With DFT (r2SCAN), we obtain for Ta5Mo2 (P-1) a plasma frequency of 6.33 eV, a rms Fermi velocity of 5.19 ×10⁵ m/s, a resistivity times mean free path of 7.18 ×10⁻¹⁶ Ω m², a lowest plasma frequency of 6.07 eV, a highest plasma frequency of 6.49 eV and a resistivity times mean free path along best axis of 6.68 ×10⁻¹⁶ Ω m².
Calculations on Mn2Ni5Ge (Pbam, No. 55) with DFT (r2SCAN) yield a plasma frequency of 3.83 eV, a rms Fermi velocity of 4.14 ×10⁵ m/s, a resistivity times mean free path of 17.1 ×10⁻¹⁶ Ω m², a lowest plasma frequency of 3.49 eV, a highest plasma frequency of 4.24 eV and a resistivity times mean free path along best axis of 12.8 ×10⁻¹⁶ Ω m².
With DFT (r2SCAN), we obtain for Ba2ZnGa4Ge3 (P-4m2, No. 115) a plasma frequency of 4.70 eV, a rms Fermi velocity of 8.54 ×10⁵ m/s, a resistivity times mean free path of 20.8 ×10⁻¹⁶ Ω m², a lowest plasma frequency of 1.26 eV, a highest plasma frequency of 5.69 eV and a resistivity times mean free path along best axis of 14.4 ×10⁻¹⁶ Ω m².
Calculations on Ac2MnScO6 (P4/mmm, No. 123) with r²SCAN+U yield a plasma frequency of 2.05 eV, a rms Fermi velocity of 6.19 ×10⁵ m/s, a resistivity times mean free path of 73.8 ×10⁻¹⁶ Ω m², a lowest plasma frequency of 0.90 eV, a highest plasma frequency of 2.43 eV and a resistivity times mean free path along best axis of 53.4 ×10⁻¹⁶ Ω m².
With DFT (r2SCAN), we obtain for LaMg3Pd2 (P6/mmm, No. 191) a plasma frequency of 4.28 eV, a rms Fermi velocity of 5.43 ×10⁵ m/s, a resistivity times mean free path of 16.0 ×10⁻¹⁶ Ω m², a lowest plasma frequency of 3.44 eV, a highest plasma frequency of 5.60 eV and a resistivity times mean free path along best axis of 10.6 ×10⁻¹⁶ Ω m².
Calculations on Zr6C2NSe3 (C2/m, No. 12) with DFT (r2SCAN) yield a plasma frequency of 3.40 eV, a rms Fermi velocity of 3.45 ×10⁵ m/s, a resistivity times mean free path of 16.5 ×10⁻¹⁶ Ω m², a lowest plasma frequency of 1.17 eV, a highest plasma frequency of 4.12 eV and a resistivity times mean free path along best axis of 11.5 ×10⁻¹⁶ Ω m².
With DFT (r2SCAN), we obtain for Mg3ZrPd12 (P4/mmm) a plasma frequency of 4.05 eV, a rms Fermi velocity of 3.45 ×10⁵ m/s, a resistivity times mean free path of 13.5 ×10⁻¹⁶ Ω m², a lowest plasma frequency of 3.08 eV, a highest plasma frequency of 4.46 eV and a resistivity times mean free path along best axis of 11.2 ×10⁻¹⁶ Ω m².
Calculations on MgIr3Al2 (Cmmm, No. 65) with DFT (r2SCAN) yield a plasma frequency of 6.20 eV, a rms Fermi velocity of 11.0 ×10⁵ m/s, a resistivity times mean free path of 14.4 ×10⁻¹⁶ Ω m², a lowest plasma frequency of 5.79 eV, a highest plasma frequency of 6.53 eV and a resistivity times mean free path along best axis of 13.0 ×10⁻¹⁶ Ω m².
With DFT (r2SCAN), we obtain for Zr3Fe4Ge2Si2 (Immm, No. 71) a plasma frequency of 1.84 eV, a rms Fermi velocity of 1.98 ×10⁵ m/s, a resistivity times mean free path of 30.4 ×10⁻¹⁶ Ω m², a lowest plasma frequency of 1.62 eV, a highest plasma frequency of 1.96 eV and a resistivity times mean free path along best axis of 27.2 ×10⁻¹⁶ Ω m².
Calculations on CoPd2Al8 (C2/m, No. 12) with DFT (r2SCAN) yield a plasma frequency of 4.58 eV, a rms Fermi velocity of 6.91 ×10⁵ m/s, a resistivity times mean free path of 17.7 ×10⁻¹⁶ Ω m², a lowest plasma frequency of 3.96 eV, a highest plasma frequency of 5.48 eV and a resistivity times mean free path along best axis of 13.3 ×10⁻¹⁶ Ω m².
Calculations on LaPd2Bi2 (P21/m, No. 11) with r²SCAN+rVV10 yield a plasma frequency of 3.61 eV, a rms Fermi velocity of 5.26 ×10⁵ m/s, a resistivity times mean free path of 21.5 ×10⁻¹⁶ Ω m², a lowest plasma frequency of 2.83 eV, a highest plasma frequency of 4.09 eV and a resistivity times mean free path along best axis of 17.4 ×10⁻¹⁶ Ω m².
Calculations on Sc2NiZn (P4/mmm, No. 123) with DFT (r2SCAN) yield a plasma frequency of 4.91 eV, a rms Fermi velocity of 4.84 ×10⁵ m/s, a resistivity times mean free path of 10.2 ×10⁻¹⁶ Ω m², a lowest plasma frequency of 4.75 eV, a highest plasma frequency of 5.22 eV and a resistivity times mean free path along best axis of 9.04 ×10⁻¹⁶ Ω m².
With DFT (r2SCAN), we obtain for VPd2Pt4 (C2/m) a plasma frequency of 3.73 eV, a rms Fermi velocity of 2.97 ×10⁵ m/s, a resistivity times mean free path of 12.0 ×10⁻¹⁶ Ω m², a lowest plasma frequency of 3.50 eV, a highest plasma frequency of 3.99 eV and a resistivity times mean free path along best axis of 10.7 ×10⁻¹⁶ Ω m².
With DFT (r2SCAN), we obtain for Ni3Zn2P (R-3m, No. 166) a plasma frequency of 4.57 eV, a rms Fermi velocity of 4.06 ×10⁵ m/s, a resistivity times mean free path of 10.9 ×10⁻¹⁶ Ω m², a lowest plasma frequency of 3.49 eV, a highest plasma frequency of 6.19 eV and a resistivity times mean free path along best axis of 6.79 ×10⁻¹⁶ Ω m².
Calculations on Mg2Au8Sb (C2/m, No. 12) with DFT (r2SCAN) yield a plasma frequency of 5.36 eV, a rms Fermi velocity of 8.23 ×10⁵ m/s, a resistivity times mean free path of 15.0 ×10⁻¹⁶ Ω m², a lowest plasma frequency of 5.13 eV, a highest plasma frequency of 5.54 eV and a resistivity times mean free path along best axis of 14.5 ×10⁻¹⁶ Ω m².
Calculations on Ta11O2 (P1, No. 1) with DFT (r2SCAN) yield a plasma frequency of 2.26 eV, a rms Fermi velocity of 2.29 ×10⁵ m/s, a resistivity times mean free path of 24.2 ×10⁻¹⁶ Ω m², a lowest plasma frequency of 1.61 eV, a highest plasma frequency of 2.63 eV and a resistivity times mean free path along best axis of 19.2 ×10⁻¹⁶ Ω m².
Calculations on Mn2As3 (R-3c, No. 167) with DFT (r2SCAN) yield a plasma frequency of 3.66 eV, a rms Fermi velocity of 5.11 ×10⁵ m/s, a resistivity times mean free path of 19.5 ×10⁻¹⁶ Ω m², a lowest plasma frequency of 3.27 eV, a highest plasma frequency of 3.84 eV and a resistivity times mean free path along best axis of 18.0 ×10⁻¹⁶ Ω m².
Calculations on Sc12Cu5In (Immm, No. 71) with DFT (r2SCAN) yield a plasma frequency of 1.25 eV, a rms Fermi velocity of 1.43 ×10⁵ m/s, a resistivity times mean free path of 51.1 ×10⁻¹⁶ Ω m², a lowest plasma frequency of 1.11 eV, a highest plasma frequency of 1.38 eV and a resistivity times mean free path along best axis of 42.7 ×10⁻¹⁶ Ω m².
Calculations on LaNiRhZn (R3m, No. 160) with DFT (r2SCAN) yield a plasma frequency of 4.53 eV, a rms Fermi velocity of 4.97 ×10⁵ m/s, a resistivity times mean free path of 12.4 ×10⁻¹⁶ Ω m², a lowest plasma frequency of 3.20 eV, a highest plasma frequency of 5.06 eV and a resistivity times mean free path along best axis of 10.2 ×10⁻¹⁶ Ω m².
With DFT (r2SCAN), we obtain for Th2Hg (I4/mcm, No. 140) a plasma frequency of 3.97 eV, a rms Fermi velocity of 4.06 ×10⁵ m/s, a resistivity times mean free path of 13.8 ×10⁻¹⁶ Ω m², a lowest plasma frequency of 3.69 eV, a highest plasma frequency of 4.49 eV and a resistivity times mean free path along best axis of 11.7 ×10⁻¹⁶ Ω m².
Calculations on LaAu9Bi2 (R-3m, No. 166) with DFT (r2SCAN) yield a plasma frequency of 3.09 eV, a rms Fermi velocity of 4.59 ×10⁵ m/s, a resistivity times mean free path of 25.3 ×10⁻¹⁶ Ω m², a lowest plasma frequency of 2.77 eV, a highest plasma frequency of 3.24 eV and a resistivity times mean free path along best axis of 23.4 ×10⁻¹⁶ Ω m².
Calculations on Nb2Ru5GeB2 (P4/mbm, No. 127) with DFT (r2SCAN) yield a plasma frequency of 3.40 eV, a rms Fermi velocity of 4.32 ×10⁵ m/s, a resistivity times mean free path of 19.5 ×10⁻¹⁶ Ω m², a lowest plasma frequency of 1.53 eV, a highest plasma frequency of 5.47 eV and a resistivity times mean free path along best axis of 7.94 ×10⁻¹⁶ Ω m².
Calculations on Nb4AgGaC2 (P-6m2, No. 187) with DFT (r2SCAN) yield a plasma frequency of 3.60 eV, a rms Fermi velocity of 3.96 ×10⁵ m/s, a resistivity times mean free path of 16.3 ×10⁻¹⁶ Ω m², a lowest plasma frequency of 1.75 eV, a highest plasma frequency of 4.22 eV and a resistivity times mean free path along best axis of 11.9 ×10⁻¹⁶ Ω m².
With DFT (r2SCAN), we obtain for Mg3Pd4Sn2 (P-3m1, No. 164) a plasma frequency of 5.95 eV, a rms Fermi velocity of 8.92 ×10⁵ m/s, a resistivity times mean free path of 13.0 ×10⁻¹⁶ Ω m², a lowest plasma frequency of 4.58 eV, a highest plasma frequency of 6.53 eV and a resistivity times mean free path along best axis of 11.2 ×10⁻¹⁶ Ω m².